First-principles data

We ran LAK on r2SCAN geometries on an O atom (bonded to 2 In and 2 Zn; 2.97 Å from the defect) at an O vacancy holding two H (charge +2; as one H on metal and a hydroxyl; the missing O was bonded to 4 Zn; nearest metals Zn at 1.9 Å, Zn at 1.9 Å, Zn at 2.0 Å, Zn at 2.0 Å and Ga at 3.6 Å) in amorphous indium gallium zinc oxide with an atomic ratio of In:Ga:Zn = 5:1:6 (remark: such values missed their lab check; a learned potential made the glass) and found that its quadrupole coupling C_Q of ¹⁷O is 2.83 MHz. We ran DFT (PBEsol) on rutile TiO2 with 1 Sb for Ti and 1 N for O in 16 formula units (lowest arrangement found, stress-free, space group Cm, the ideal rutile cell's axes a ≤ b) (remark: not checked against measurements; functionals disagree on whether it's polar; the cell is polar, so this may be a frozen ferroelectric's response; undoped rutile TiO2 comes out much too soft; includes local shifts around the defects) and found that its ionic polarization from formal charges is 6.4 μC/cm².